Calculated properties

r²SCAN+rVV10 run on HfHTeCl (R3m) finished: computed min. direct gap = 2.14 eV, computed energy gap including spin-orbit interaction = 1.67 eV
r²SCAN+rVV10 run on Cs2GeSe3 (C2/m) finished: computed min. direct gap = 2.16 eV
r²SCAN+rVV10 run on Sn2TeS3 (C2/m) finished: computed min. direct gap = 0.83 eV, computed energy gap including spin-orbit interaction = 0.66 eV
r²SCAN+rVV10 run on C4H6DyFO6 (C2/m) (remark: 4f levels left out) finished: computed min. direct gap = 5.41 eV